| Compound | Theory | Remark | log10(kf/s⁻¹) at 200 °C, per site at unit coverages | log10(kf/s⁻¹) at 300 °C, per site at unit coverages | log10(kf/s⁻¹) at 400 °C, per site at unit coverages |
|---|---|---|---|---|---|
| *CH2ICHO + *O → *CH2ICO + *OH on Ru(0001) | harmonic transition-state theory on r2SCAN+rVV10//rev-vdW-DF2 | the same calculation in rev-vdW-DF2 missed its lab check on barriers; only an estimate, as no saddle converged; a reactant or product has no intact minimum | 4.0 | 5.8 | 7.0 |